crystal & space group & case & theory & remark & result \\
\hline
MnCo3Ga2 & Cmmm & (010) surface, 11.9 Å film & DFT-HSE06 & doubtful: the cells may be in different spin or electronic states, so their differences needn't come from the stated change & average DOS within approximately ±0.2 eV of the Fermi level 0.237 states/eV per atom; spin polarization near the Fermi level 10.20 % \\
Pt2Au2Cu3 & P-1 & (010) surface, 10.7 Å film & DFT-HSE06 & - & average DOS within approximately ±0.2 eV of the Fermi level 0.285 states/eV per atom \\